PET-OMAD-S (machine-learned potential) predicts that Nb4AsP3 (C2) (+1% uniaxial strain along [010]) has a volume of 16.1 Å³ per atom. PBE+U gives Cs4K2Ni2O5 (C2/m) a largest spin moment on one atom of 1.600 μB. MACE-MPA-0 (machine-learned potential) gives Fe$_{2}$CoPt (Pmm2) ((001) in-plane biaxial strain of -0.8%) (remark: doubtful: it relaxed to a cell whose proportions differ from the given one's by over 8%) a volume of 12.9 Å³ per atom. PBEsol predicts that MnFeB$_{8}$ (P2/m) has a magnetic moment of 0.05 μB per atom. r2SCAN predicts that Cu$_{2}$GaAlO$_{4}$ (P-3m1) ((0001) in-plane biaxial strain of -1%) has an electron effective mass of 0.56 electron masses. r2SCAN predicts that tungsten trisulfide (P6/mmm) has a density of states within about 0.4 eV of the Fermi level of 0.462 states/eV per atom. PBE predicts that NbWMo6 (Pmmm) has a lattice constant a of 3.178 Å, a lattice constant b of 6.363 Å, a lattice constant c of 6.364 Å, a density of 11.00 g/cm³, a mean distance to the nearest neighbour of 2.746 Å and a shortest distance from W to its first shell of neighbours of 2.757 Å. HSE06@PBE predicts that Ge3N4 (P31c) (+1% biaxial strain in the (0001) plane) has a calculated smallest direct gap of 3.779 eV.